DFT results

the nitrogen-decorated oxygen vacancy close to the a-Al$_{2}$O$_{3}$/bixbyite-In$_{2}$O$_{3}$(001) interface (1.2 Å into the amorphous Al2O3 from interface 1) was studied in HSE06 (remark: one site in one model; a metastable level; this method missed its lab check), where its transition level above valence band of bixbyite In2O3 (+2/+1) equals 2.17 eV and its transition level above valence band of bixbyite In2O3 (+1/0) equals 1.85 eV.